Simulation summary

(100)-oriented HgCd$_2$SeS$_2$ surface [#36] by r²SCAN+rVV10 -> electron affinity E$_{ea}$ calculated with a semilocal XC functional 5.08 eV, semilocal ionization energy 5.94 eV
(110)-oriented ordered In$_{0.5}$Ga$_{0.5}$N surface [#122] by r²SCAN+rVV10 -> electron affinity E$_{ea}$ calculated with a semilocal XC functional 4.90 eV, semilocal ionization energy 5.67 eV
(100)-oriented monoclinic LaTaO$_4$ surface [#14] by DFT (r2SCAN) -> electron affinity E$_{ea}$ calculated with a semilocal XC functional 2.25 eV, semilocal ionization energy 6.22 eV
(010)-oriented Li$_6$Cd$_2$ZnSi$_3$Se$_{12}$ surface [#7] by r²SCAN+rVV10 -> electron affinity E$_{ea}$ calculated with a semilocal XC functional 3.20 eV, semilocal ionization energy 6.24 eV
(100)-oriented Li$_2$Cr$_2$O$_7$ surface [#43] by r²SCAN+rVV10 -> electron affinity E$_{ea}$ calculated with a semilocal XC functional 5.68 eV, semilocal ionization energy 8.20 eV
(001)-oriented CuGe$_{12}$Si$_{16}$P$_3$ surface [#1] by r²SCAN+rVV10 -> electron affinity E$_{ea}$ calculated with a semilocal XC functional 4.56 eV, semilocal ionization energy 4.80 eV
(010)-oriented Al$_5$Si$_4$C$_4$N$_5$ surface [#36] by r²SCAN+rVV10 (remark: from the mean of two faces 1.6 eV apart; about 0.7 eV less on a face of like energy) -> electron affinity E$_{ea}$ calculated with a semilocal XC functional 2.17 eV, semilocal ionization energy 5.17 eV
zinc-blende AlP [F-43m], (110) surface by r²SCAN+rVV10 -> electron affinity E$_{ea}$ calculated with a semilocal XC functional 4.08 eV, semilocal ionization energy 5.95 eV
(0001)-oriented Ni$_4$MnRe$_2$As$_4$TeO$_{26}$ surface [#143] by r²SCAN+U+rVV10 -> electron affinity E$_{ea}$ calculated with a semilocal XC functional 6.68 eV, semilocal ionization energy 9.16 eV
(001)-oriented Sr$_4$BiO$_7$ surface [#4] by r²SCAN+rVV10 (remark: about 0.9 eV more on a face of like energy) -> electron affinity E$_{ea}$ calculated with a semilocal XC functional 3.16 eV, semilocal ionization energy 4.30 eV
(100)-oriented Nb$_3$O$_7$F surface [#65] by r²SCAN+rVV10 -> electron affinity E$_{ea}$ calculated with a semilocal XC functional 5.52 eV, semilocal ionization energy 7.58 eV
(10$\bar{1}$4)-oriented ordered GeTe$_{0.5}$Se$_{0.5}$ surface [#166] by r²SCAN+rVV10 (remark: the crystal distorts in a learned potential) -> electron affinity E$_{ea}$ calculated with a semilocal XC functional 3.87 eV, semilocal ionization energy 4.07 eV